First-principles data

formula & symmetry & case & measured & method & remark & result \\
\hline
Al1 N3 Sc2(10$\bar{1}$0) surface & P$\bar{3}$m1 & 10.8 Å thick film & - & LDA & - & ionization potential (IP) 4.29 eV \\
Mg3ZnO4 & P4/mmm & (110) surface, 4.2 Å film & - & r2SCAN+D4 & - & ionization potential (IP) 4.97 eV \\
Mo4 Nb1 S12 Zr1 & Cm & - & - & PET-MAD-S 1.6 (machine-learned potential) & doubtful: it includes the strain energy of another functional's geometry & heat of formation -1.10 eV atom⁻¹ \\
Ba2 S6 Sc1 Ta1(11$\bar{2}$0) surface & R$\bar{3}$ & 14.1 Å thick film & - & PBE & - & surface energy σ 0.40 J m⁻² \\
CSi3 & R3m & - & - & LDA & - & average DOS within approximately ±0.2 eV of the Fermi level 0.222 states/eV per atom; mean Fermi velocity ⟨v$_{F}$⟩ 8.000 10⁵ m/s \\
wurtzite InP & P63mc & neutral P vacancy, 36-atom cell & - & PBE & - & mean radial shift ⟨Δr⟩ of the defect's first neighbours (negative if inward) -0.159 Å; max. displacement of host atoms 0.330 Å \\
tantalum pentoxide (Ta$_{2}$O$_{5}$) & Pmmn & (010) slab, 19.5 Å thick film & - & PBEsol & - & mean nearest-neighbor separation 1.931 Å; distance between the top and bottom atomic planes of the slab 17.52 Å; min. internuclear distance 1.881 Å \\
Ge7C & P-3m1 & neutral Ge vacancy (site 5 of 7), 48-atom cell, Ge-rich & - & LDA & doubtful: it includes the strain energy of another functional's geometry & formation energy 1.47 eV \\
wurtzite magnesium telluride(10$\bar{1}$0) surface & - & 7.9 Å thick film & - & SevenNet-0 (machine-learned potential) & - & surface energy σ 0.27 J m⁻² \\
triclinic ruthenium tetraphosphide & - & neutral ruthenium vacancy ($\mathrm{V_{Ru}}$) (site 1 of 2), 30-atom supercell, P-rich conditions & - & PW91 & doubtful: it includes the strain energy of another functional's geometry & formation energy 1.92 eV \\
Bi1 Sb3 & Fm$\bar{3}$m & - & - & PBE+D3 & doubtful & average DOS within approximately ±0.4 eV of the Fermi level 0.623 states/eV per atom \\
W2MoS6 & Cm & sheet, 1 layer & - & PBE+D3(BJ) & - & ionization potential (IP) 5.73 eV \\
melilite-type La$_{2}$Si$_{3}$N$_{4}$O$_{3}$(100) surface & - & 3.9 Å thick film & - & PBE & - & ionization potential (IP) 4.41 eV \\
3R-molybdenum disulfide & - & nanosheet, 1-layer-thick film & - & PBE+D3(BJ) & - & electron effective mass 0.47 m_0 \\
Ge2 Si4 V1 W2 & Cm & - & - & PBE & - & calculated band-gap energy 0.00 eV \\
Si2CGe & R3m & (11-20) surface, 5.3 Å film & - & revPBE & doubtful: it includes the strain energy of another functional's geometry & surface energy σ 1.07 J m⁻² \\
PbSnSTe & R3m & (11-20) surface, 4.4 Å film & - & LDA & - & calculated minimum vertical band gap 1.304 eV \\
Al4 Bi2 P1 Sb1 & P3m1 & - & - & PBE & - & calculated band-gap energy 0.00 eV \\
In1 N3 Sc1 Y1 & P3m1 & neutral antisite yttrium on the scandium sublattice ($\mathrm{Y_{Sc}}$), 24-atom cell, μ$_{i}$ = μ$_{i}$(pure element) & - & PBEsol & - & formation energy 0.40 eV \\
H1 Si3 & - & nanosheet & - & HSE06@PBE & - & conduction band minimum below the vacuum level 3.46 eV \\
zinc chromite (ZnCr$_{2}$O$_{4}$) & I4$_{1}$/amd & neutral oxygen vacancy ($\mathrm{V_{O}}$), 28-site supercell & - & PBE & - & net spin magnetic moment per cell 0.001 Bohr magnetons; maximum site-projected spin moment 2.791 Bohr magnetons \\
wurtzite InAs & P63mc & (10-10) surface, 18.7 Å film & InAs (F-43m): surface energy 0.43 J/m² (single crystal, (110) face, indentation) & PET-MAD-S 1.6 (machine-learned potential) & - & surface energy σ 0.50 J m⁻² \\
zinc metastannate (ZnSnO$_{3}$) & C2/m & - & - & PBE & - & G$_{H}$ 45.74 GPa; Young's modulus (Voigt–Reuss–Hill average) 121.5 GPa \\
Al2 Co1 Ru1(110) surface & P4/mmm & 4.1 Å thick film & - & PBE & doubtful: it includes the strain energy of another functional's geometry & surface energy σ 2.28 J m⁻² \\
Cd1 O3 Zn2 & Cmc2$_{1}$ & - & - & r²SCAN & - & lattice constant a 3.326 Å; b-axis lattice constant 17.74 Å; cell length c 5.341 Å \\
As1 Ga1 In1 Sb1 & R3m & cadmium at the gallium position ($\mathrm{Cd_{Ga}}$), 1-in-7 replacement & - & r2SCAN+rVV10 & doubtful: it includes the strain energy of another functional's geometry & energy of substitution 0.01 eV \\
Ba2SrCa3Hg4 & Pm & - & - & MACE-MPA-0 (machine-learned potential) & - & volume 36.0 A^3/atom \\
Al3 Ni1 Pt1(11$\bar{2}$0) surface & P3m1 & 8.2 Å thick film & - & LDA & - & work function φ 4.92 eV \\
ScInGa2Al4O12 & P1 & - & - & PBEsol & - & heat of formation -2.67 eV atom⁻¹ \\
orthorhombic tridymite (silica) & C222$_{1}$ & - & SiO2 (α-quartz): formation enthalpy -910.7 kJ/mol (298 K, assessed for consistency with phase equilibria) & PBEsol & - & heat of formation -2.86 eV atom⁻¹ \\
Cu2 Ga1 Sr1(11$\bar{2}$0) surface & R$\bar{3}$m & 8.4 Å thick film & - & PBE & - & work function φ 3.54 eV \\
Hf2 O8 Sn1 Zr1 & I$\bar{4}$2m & - & - & r²SCAN & - & orientationally averaged effective hole mass (harmonic average) 1.567 m_0 \\